{"formula": "W2NbTaSe8", "sg": "Pmm2", "case": "biaxial ε∥ = +1.6%, (010) plane", "xc": "GFN1-xTB (tight binding)", "calculated E_gap [eV]": 0.0}
{"formula": "TiTaO4", "sg": "P-4m2", "xc": "DFT-PBEsol", "electronic density of states near the Fermi level (within about 0.2 eV) [states/eV per atom]": 0.738, "spin polarization ratio near the Fermi energy [%]": 81.78, "max. atomic spin moment ms [μB]": 0.666}